cubic BAs, (1 1 0)-oriented surface, 20.4 Å film by LDA -> CBM depth below vacuum 4.9 eV
AuNi2Ir (space group Pmmm, #47), (1 1 0)-oriented surface, 8.7 Å film by PBE -> WF 5.2 eV
GaIn3Te4 (space group Pm, #6), two-dimensional crystal, 1 layer by r2SCAN+rVV10 (remark: doubtful) -> CBM depth below vacuum 4.0 eV
Al2AsSb (space group R3m, #160) by LDA -> directionally averaged hole effective mass (harmonic mean) 0.187 m_0
BaMn2Sb2 (space group I4/mmm), Mo substituting for Mn, 25% Mo by r2SCAN (remark: not the ground state; doubtful) -> density of states within about 0.4 eV of the Fermi energy 0.389 states/eV per atom, near-EF spin polarization -38.40 %, net spin magnetisation per cell 10.73 Bohr magnetons, highest spin magnetic moment among all atomic sites 3.948 Bohr magnetons
ZnMg3O4 (space group P-6m2, #187), neutral Mg vacancy (VMg) (site 1 of 2), 32-atom cell, from the pure elements by LDA (remark: doubtful: it includes the strain energy of another functional's geometry) -> ΔEf 8.7 eV
ZrTiNTe2 (space group R3m, #160), two-dimensional crystal, 2 layers by LDA -> density of states within about 0.2 eV of the Fermi energy 0.408 states/eV per atom
ThWB4 (space group Cmmm), (010) surface, 14.4 Å film by r2SCAN+SOC -> WF 3.1 eV
Cd2AsCl (space group P3m1), (11-20) surface, 4.5 Å film by PBE -> ⟨dNN⟩ 2.555 Å, slab thickness between the outermost nuclei 3.340 Å, minimum distance between any two atoms 2.528 Å
Ni2PAs (space group P-6m2, #187), (11-20)-oriented surface, 7.0 Å film by MS2 -> WF 5.1 eV
Si3Ge2Sn (space group Imm2), (010) surface, 4.0 Å film, hydrogen-capped by HSE06@PBE -> calculated minimum direct energy gap 2.249 eV
Sn3S4Se2 (space group C2/m, #12) by PBE (remark: doubtful) -> directionally averaged hole effective mass (harmonic mean) 0.600 m_0
CdPbSSe (space group R3m, #160) by PBE (remark: without LO-TO splitting) -> highest-frequency Γ mode without LO–TO splitting 277 cm^-1
2H-MoTe2 (space group P63/mmc, #194), two-dimensional crystal, 1 layer by LDA -> VBM depth below vacuum 5.2 eV [expt.: MoTe2 (P63/mmc): ionisation energy 4.9 eV ((0001) face, photoemission)]
Ni2Pd2SiGe3 (space group Pm, #6), As on the Si site (AsSi), 1 in 4 by r2SCAN -> lattice parameter a 5.477 Å, unit-cell edge length b 3.522 Å, c-axis lattice parameter 6.036 Å, average distance from the dopant site to its 8 nearest neighbors 2.583 Å, change in average atomic volume 0.928 %
α-quartz SiO2 by PBEsol -> calculated largest energy gap near the Fermi level 5.739 eV, calculated ε(lowest unoccupied) − ε(highest occupied) 5.739 eV [expt.: band gap 9.0 eV (quartz, approximate)]
Fe2Co (space group R32), neutral Fe-on-Co antisite, 24-atom cell, Fe-rich by MACE-MPA-0 (machine-learned potential) -> ΔEf 0.4 eV
Ru2LaSi2 (space group I4/mmm, #139), (1 0 0)-oriented surface, 4.2 Å film by BLYP -> calculated band gap 0.0 eV [expt.: bulk Ru2LaSi2 (ThCr2Si2 type, I4/mmm): band gap 0 eV (a metal, no gap)]
Cu3Ag2Ni (space group C2/m, #12), (1 0 0)-oriented surface, 15.9 Å film by EAM (force field) -> surface energy σ 1.2 J/m^2
Sc2CaCO2 (space group I4/mmm, #139) by PBEsol -> electron band mass 0.26 m_0
TiZrHfN3 (space group P3m1, #156) by PBEsol -> lattice parameter a 3.138 Å, c-axis lattice parameter 7.632 Å
TiSiO4 (space group Cmmm, #65), (0 1 0)-oriented surface, 9.5 Å film by HSEsol -> calculated band gap 1.9 eV
β-NaS (space group P63/mmc, #194), (11-20)-oriented surface, 11.3 Å film by PBE -> VBM depth below vacuum 4.2 eV
EuGe2-type CaSi2, (11-20)-oriented surface, 9.7 Å film by PBEsol (remark: doubtful: it includes the strain energy of another functional's geometry) -> surface energy σ 0.9 J/m^2